| formula | space group | method | result |
|---|---|---|---|
| In4Pr13As10 | Immm | r²SCAN+rVV10 | bulk modulus B_0 70 GPa |
| Al5Be2Si2As9 | C2 | hybrid DFT (HSE06) | calculated E_g^dir 1.14 eV; calculated band gap including spin-orbit coupling 1.04 eV; ρ 3.86 g/cm3; energy relative to the most stable decomposition products 36 meV atom⁻¹ |